{"formula": "MoF₅* + SiH₃* → MoF₄* + SiH₃F* on Mo(110)", "xc": "optB88-vdW//rev-vdW-DF2", "remark": "this method puts whole depositions too far uphill", "reaction energy at infinite separation of the adsorbed species [eV]": -0.77}
{"formula": "the reaction N2O* → NO* + N* on Ru(0001)", "xc": "RPBE//rev-vdW-DF2", "remark": "not checked against measurements", "reaction energy at infinite separation of the adsorbed species [eV]": -2.19}
{"formula": "the reaction CH3CH2C* → CH3CHC* + H* on Si-terminated NiSi2(111)", "xc": "rev-vdW-DF2", "remark": "not checked against measurements", "reaction energy at infinite separation of the adsorbed species [eV]": -0.06}
{"formula": "bare In0.5Ga0.5As(110)", "case": "etch step *InF2 + HF(g) → *InF2-F + H (on 1 As) (HF splitting its H-F bond; once the site has reacted with 2 HF), 1.46 nm² cell", "xc": "r2SCAN+rVV10", "remark": "not checked against measurements; the alloy is an ordered stand-in", "ΔE_rxn (separated reactants → product) [eV]": -0.80}
{"formula": "the reaction C2H2* + O* → CHC* + OH* on Ir(211)", "xc": "r2SCAN+rVV10//rev-vdW-DF2", "remark": "not checked against measurements", "reaction energy at infinite separation of the adsorbed species [eV]": -0.11}
{"formula": "Al–ligand bond cleavage in adsorbed Al(CH₃CH(CH₂)CH₃)3Br yielding surface-bound Al(CH₃CH(CH₂)CH₃)2Br and CH₃CH(CH₂)CH₃ fragments on Al-terminated Al₃Ta(110)", "xc": "optB88-vdW//rev-vdW-DF2", "remark": "this method puts whole depositions too far uphill", "reaction energy at infinite separation of the adsorbed species [eV]": -0.39}
{"formula": "otherwise clean Si(001)-2×1, with one C atom in the nearest like top site that isn't bonded to the site", "case": "reaction H* + H* → H2(g) (recombinative desorption) at neighbouring atoms of two dimers in one row (Si-H and Si-H), 2.36 nm² cell", "xc": "r2SCAN+rVV10", "remark": "not checked against measurements; a bare dimer is flat rather than buckled in some state; a state with two lone dangling bonds may have a lower, spin-polarized form", "energy of reaction to the separated products [eV]": 2.01, "pre-desorption reaction energy (to adsorbed products) [eV]": 2.08}
{"formula": "pristine MgO(100) surface", "case": "etch step HBr(g) → Br (on 1 Mg) + H (on 1 O) (HBr splitting its H-Br bond, starting over Mg and O), 1.41 nm^2 surface supercell", "xc": "ωB97M-V//r2SCAN+rVV10", "remark": "not checked against measurements", "ΔE_rxn (separated reactants → product) [eV]": -1.45}
{"formula": "the reaction AlHF* → AlH* + F* on Al/Ir-terminated IrAl(110)", "xc": "r2SCAN+rVV10//rev-vdW-DF2", "remark": "this method puts whole depositions too far uphill; a bond is so stretched that an adsorbate may be little more than its pieces", "reaction energy at infinite separation of the adsorbed species [eV]": 1.83}
{"formula": "bare α-quartz SiO2(0001), closed by siloxane bridges", "case": "reaction SiMe3(NMe2) → SiMe3* + NMe2* (dissociative adsorption), 1.44 nm² cell", "xc": "rev-vdW-DF2//r2SCAN+rVV10", "remark": "not checked against measurements; may be largely strain", "reaction energy ΔE, separated reactants → product [eV]": 2.86}
{"formula": "loss of one Cl atom from adsorbed TiCl₂ to the N/Ti-terminated TiN(100) surface, leaving TiCl* and Cl*", "xc": "optB88-vdW//rev-vdW-DF2", "remark": "this method puts whole depositions too far uphill", "reaction energy at infinite separation of the adsorbed species [eV]": 1.45}
{"formula": "bare Cu(111)", "case": "reaction RuO4 → RuO3* + O* at a full inhibitor layer of 1,2,4-triazole (bound by triazole → C2H2N3* + ½ H2; 5.4 per nm²), less one molecule per cell,, 1.48 nm² cell", "xc": "rev-vdW-DF2//r2SCAN+rVV10", "remark": "not checked against measurements; the inhibitors move aside, over an unknown barrier", "ΔE, separated reactants → adsorbed products [eV]": -1.53}
{"formula": "Rh(111): SiHOC(CH₃)(CHC(CH₃)(O))* -> SiOC(CH₃)(CHC(CH₃)(O))* + H*", "xc": "r2SCAN+rVV10//rev-vdW-DF2", "remark": "not checked against measurements; the slab's lower magnetic state isn't used", "reaction energy at infinite separation of the adsorbed species [eV]": -0.14}
{"formula": "amorphous Ta2O5", "case": "reaction Ta-O + H2O → Ta-OH + H-O of one molecule with one Ta-O bond, mean over 3 typical bonds", "xc": "PBE0-D3(BJ) on r2SCAN+rVV10 geometries", "remark": "the same calculation in r2SCAN+rVV10 missed its lab check on reaction energies; a learned potential made the glass; the search is unsure in glasses with a metal; at some sites the attacked bond doesn't fully break", "product-state energy with the free molecule plus empty glass as the zero of energy (negative = more stable) [eV]": 0.21}
{"formula": "reaction CH₃CH₂CH₃(a) → CH₃CH₂CH₂(a) + H(a) on PtSi(011), Si termination, b < a < c axis convention", "xc": "RPBE//rev-vdW-DF2", "remark": "not checked against measurements", "reaction energy at infinite separation of the adsorbed species [eV]": -0.96}
{"formula": "splitting of surface-bound SiCl₂I into surface-bound SiClI and one chlorine adatom on the molybdenum/silicon-terminated (110) face of tetragonal MoSi₂", "xc": "RPBE//rev-vdW-DF2", "remark": "not checked against measurements", "reaction energy at infinite separation of the adsorbed species [eV]": -0.02}